Within PBEsol, the La-Y-Co compound LaYCo (Immm) (external pressure of 8 GPa) is found to have a lowest q = 0 optical phonon frequency ν$_{opt}$ (minus sign if imaginary) of 66.24 cm^-1.